Crystal & Case & Theory & Remark & Mean electron mass [m_e] \\
\hline
tetragonal perovskite TiPbO$_3$ & +3% strain along [001], no Poisson relaxation & PBEsol & doubtful & 0.90 \\